Computed values

## amorphous InGaZnO<sub>4</sub> cooled from the melt at 3 K/ps, O atom (bonded to 1 In and 2 Ga; 2.97 Å from the defect) at interstitial H (charge -1; as a hydroxyl; nearest metals Ga at 2.4 Å, Ga at 2.4 Å, Zn at 2.5 Å, In at 3.1 Å and In at 3.2 Å)
r²SCAN results
remark: such values missed their lab check; a learned potential made the glass; metals trap two of the electrons, and in HSE06 such forms are almost never as stable as charge +1; includes a lasting rearrangement of the glass
¹⁷O QCC (C_Q): 6.00 MHz
η (EFG): 0.32